DFT results

ilmenite NaBiO3 (R-3) by DFT (r2SCAN) -> energy of formation -1.28 eV per atom